Computed values

Calculations on AlBr2 adsorbate on D0₂₃-type ZrAl3(110), Al termination with rev-vdW-DF2 yield a shortest bond from adsorbate Al to surface Zr of 2.70 Å, a shortest bond from adsorbate Al to surface Al of 2.93 Å, a shortest bond from adsorbate Br to surface Al of 2.80 Å and a longest Al-Br bond length within the adsorbate of 2.41 Å.